DFT results

DFT-PBEsol gives LiIr [P-6m2] (applied [0001]–[11-20] shear of +6.75%) (remark: doubtful) a mean Fermi speed of 4.974 10⁵ m/s.
PBE0@PBE gives InAl2N3 [Cm] ((010) biaxial strain, ε = -1.2%) a computed band gap Eg of 3.66 eV.
hybrid DFT (HSE06) gives xenotime-type scandium phosphate (uniaxially strained by +1.5% along [110], zero transverse strain) a computed direct gap Eg,dir of 7.027 eV.
GFN1-xTB (tight binding) predicts that Hf2Ti5N7 [C2/m] (ordered C2/m structure with 48% unlike-atom pairs) has an energy per atom referenced to the C2/m-ordered phase with 52% unlike pairs of 21.88 meV/atom.
DFT-PBE gives Cd3PbSe4 [Pm-3m] (in the BaCd3Se4 lattice) a density of electronic states g(E) within roughly 0.2 eV on either side of the Fermi level of 0.171 states/eV per atom.
DFT-PBEsol predicts that Sc12MnCoTe4 [P-62m] (P = 6 GPa) has a lattice parameter along the a axis of 7.472 angstrom, a c of 7.291 angstrom, a ρ_calc of 5.481 g/cm3, a mean nearest-neighbour (NN) spacing of 2.745 angstrom, a shortest Co–neighbor distance in the first coordination shell of 2.537 angstrom and a maximum first-shell Co–neighbour separation r_max of 2.537 angstrom.
hybrid DFT (HSE06) gives a freestanding sheet of Bi2ScSbSe2Te4 (in-plane εxx = εyy = +1.5%) (remark: doubtful) a conduction band minimum below the vacuum level of 4.62 eV.
WC gives Mg3HgSeSTe2 [P3m1] a me* of 0.10 m_0.